## amorphous oxide of In and Ga in the atomic ratio 1:5, O atom (bonded to 4 Ga; 3.81 Å from the defect) at interstitial H (charge +1; as a hydroxyl; nearest metals Ga at 2.4 Å, Ga at 2.5 Å, Ga at 2.6 Å, Ga at 3.0 Å and Ga at 3.4 Å)
HSE06 on r²SCAN geometries results
remark: such values missed their lab check; a learned potential made the glass
quadrupole coupling C_Q of ¹⁷O: 2.61 MHz

## amorphous form of In2O3, O atom (bonded to 4 In; 3.85 Å from the defect) at an O vacancy holding one H (charge +1; as H on metal; the missing O was bonded to 4 In; nearest metals In at 2.3 Å, In at 2.4 Å, In at 2.5 Å, In at 2.5 Å and In at 3.0 Å)
LAK on r²SCAN geometries results
remark: such values missed their lab check; a learned potential made the glass
quadrupole coupling C_Q of ¹⁷O: -1.19 MHz

## amorphous oxide of In and Zn in the atomic ratio 5:1, O atom (bonded to 2 In and 2 Zn; 2.89 Å from the defect) at an O vacancy holding one H (charge +1; as H on metal; the missing O was bonded to 3 In; nearest metals In at 2.0 Å, In at 2.3 Å, In at 2.3 Å, Zn at 3.0 Å and In at 3.4 Å)
r²SCAN results
remark: such values missed their lab check; a learned potential made the glass
quadrupole coupling C_Q of ¹⁷O: -1.99 MHz
field-gradient asymmetry η: 0.54

## amorphous In-Ga-Zn oxide (In:Ga:Zn = 10:1:1), O atom (bonded to 3 In and 1 Zn; 3.78 Å from the defect) at interstitial H (charge -1; as H on metal; nearest metals In at 1.9 Å, In at 2.2 Å, Ga at 2.9 Å, Zn at 2.9 Å and In at 3.1 Å)
HSE06 on r²SCAN geometries results
remark: such values missed their lab check; a learned potential made the glass; usually not the lowest form at this charge
quadrupole coupling C_Q of ¹⁷O: 2.76 MHz

## melt-quenched amorphous InGaZnO4 (quench rate 270 K/ps), O atom (bonded to 1 In, 1 Ga and 2 Zn; to 1 In, 1 Ga and 1 Zn without the defect; 2.52 Å from the defect) at an O vacancy with one H 3.0 Å away (charge -1; as H on metal; the missing O was bonded to 1 In, 1 Ga and 1 Zn; the metals nearest to the vacant site are Zn at 1.6 Å, In at 2.0 Å, Ga at 2.5 Å, Zn at 3.1 Å and Zn at 3.5 Å)
r²SCAN results
remark: such values missed their lab check; a learned potential made the glass; it may ionize in a larger cell; metals trap two of the electrons, and in HSE06 such forms are almost never as stable as charge +1; includes a lasting rearrangement of the glass
quadrupole coupling C_Q of ¹⁷O: -2.10 MHz
field-gradient asymmetry η: 0.34

## amorphous InGaZnO_x (In/Ga/Zn molar ratio 1/4/1), O atom (bonded to 3 Ga and 1 Zn; 3.92 Å from the defect) at an O vacancy holding one H (charge -1; as H on metal; the missing O was bonded to 3 Ga and 1 Zn; nearest metals Ga at 1.5 Å, Ga at 1.8 Å, Zn at 2.2 Å, Ga at 2.4 Å and Zn at 3.4 Å)
r²SCAN results
remark: such values missed their lab check; a learned potential made the glass; it may ionize in a larger cell; metals trap two of the electrons, and in HSE06 such forms are almost never as stable as charge +1
quadrupole coupling C_Q of ¹⁷O: -3.41 MHz
field-gradient asymmetry η: 0.77

## amorphous oxide of In and Ga in the atomic ratio 3:1, O atom (bonded to 3 In; to 4 In without the defect; 2.37 Å from the defect) (the lower in coupling of 2 such) at interstitial H (charge -1; as a hydroxyl; nearest metals In at 2.4 Å, In at 2.6 Å, In at 2.8 Å, In at 2.8 Å and In at 3.5 Å)
r²SCAN results
remark: such values missed their lab check; a learned potential made the glass; it may ionize in a larger cell; metals trap two of the electrons, and in HSE06 such forms are almost never as stable as charge +1; includes a lasting rearrangement of the glass
quadrupole coupling C_Q of ¹⁷O: 4.06 MHz
field-gradient asymmetry η: 0.08

## amorphous InGaZnO_x (In/Ga/Zn molar ratio 1/3/6), O atom (bonded to 4 Zn; 3.81 Å from the defect) at an O vacancy (charge 0; the missing O was bonded to 1 Ga and 3 Zn; nearest metals Zn at 1.5 Å, Ga at 2.2 Å, Zn at 2.4 Å, Zn at 2.6 Å and Ga at 3.1 Å)
HSE06 on r²SCAN geometries results
remark: such values missed their lab check; a learned potential made the glass; it may ionize in a larger cell
quadrupole coupling C_Q of ¹⁷O: 2.05 MHz